Computed values

## N(CH3)2 ligand loss from Mo(N(CH3)2)(NH3)* to give Mo(NH3)* and N(CH3)2* on the Mo/N-terminated β-Mo2N(001) surface
rev-vdW-DF2 results
d_TS(Mo-N), breaking bond: 3.23 Å
transition-state imaginary-mode wavenumber with immobile slab atoms, sign dropped: 84 cm^-1
net atomic Bader charges summed over the adsorbate in the transition state: -0.28 e
zero-point vibrational energy correction to the forward reaction barrier: -0.07 eV